Computed values

We ran r2SCAN+rVV10 on C16H16ClMnN2O3 in #4 and found that its theoretical band-gap energy is 1.70 eV.